Simulation summary

| formula | space group | system | method | remark | formation energy [eV/atom] | lab value |
|---|---|---|---|---|---|---|
| MoZrS4 | Cmmm | - | r2SCAN meta-GGA | - | -1.0 | - |
| CoIrSi2 | No. 31 | - | DFT-LDA | - | -0.7 | - |
| HfZrSe4 | P-3m1 | - | PET-MAD-S 1.6 (machine-learned potential) | doubtful: it includes the strain energy of another functional's geometry | -1.6 | - |
| Al6Ni3Eu | No. 59 | - | PBE+U | - | -0.5 | - |
| Al2Ga3InN6 | No. 156 | - | DFT (PBE) | doubtful: it includes the strain energy of another functional's geometry | -0.6 | - |
| NaLiBa2P2 | P-62m | - | DFT (PBEsol) | doubtful: it includes the strain energy of another functional's geometry | -0.8 | - |
| La3Y3TaNbO14 | P1 | - | revTPSS | doubtful: it includes the strain energy of another functional's geometry | -3.3 | - |
| TiZrSn2O6 | No. 160 | - | DFT (PBE) | - | -2.4 | - |
| ordered GaAs0.2Sb0.8 | No. 160 | - | r2SCAN meta-GGA | doubtful: it includes the strain energy of another functional's geometry | -0.3 | - |
| InCuPd | No. 156 | - | DFT (PBE) | - | -0.2 | - |
| VTi2C2N | No. 107 | - | WC | doubtful: it includes the strain energy of another functional's geometry | -1.2 | - |
| Bi2PbTe4 | No. 119 | - | r2SCAN meta-GGA | doubtful: it includes the strain energy of another functional's geometry | -0.2 | Bi2PbTe4 (R-3m): formation enthalpy = -168.5 kJ/mol (298 K) |
| HfTiTe6 | - | sheet | DFT (PBEsol) | - | -0.5 | - |
| RuTiO3 | No. 161 | - | DFT (PBE) | doubtful: it includes the strain energy of another functional's geometry | -2.0 | - |
| iron palladium | No. 221 | - | SCAN | not the ground state; doubtful: it includes the strain energy of another functional's geometry | -0.1 | - |
| Al2CoRu | No. 139 | - | PET-OMat-S (machine-learned potential) | - | -0.6 | - |
| BaPb2Bi2 | P-3m1 | - | DFT-LDA | - | -0.3 | - |
| NbTi2Hf2N5 | No. 44 | - | DFT-LDA | doubtful: it includes the strain energy of another functional's geometry | -2.0 | - |
| SnCdO2 | No. 11 | - | PBE+D3(BJ) | - | -1.1 | - |
| Cu5Ni3Pt2 | No. 12 | - | WC | doubtful: it includes the strain energy of another functional's geometry | -0.1 | - |
| HfSi6C4Ge3 | No. 160 | - | DFT-LDA | - | 0.1 | - |
| CrNbC | No. 129 | - | DFT (PBEsol) | - | -0.4 | - |
| Al2PAs | R3m | - | DFT (PBE) | doubtful: it includes the strain energy of another functional's geometry | -0.5 | - |
| BiInAg9Au | No. 6 | - | r2SCAN meta-GGA | doubtful: it includes the strain energy of another functional's geometry | 0.0 | - |